DFT results

Compound; Symmetry; Theory; Result
orthorhombic Hf1 Mg1; Pmmn; r2SCAN; "width of the energy range where the principal components of Re ε differ in sign 0.00 eV; average interband ε₂ between 800 and 2500 nm 48"
monoclinic Cu1 S2 Sc1; C2/m; r2SCAN; bulk modulus 77 GPa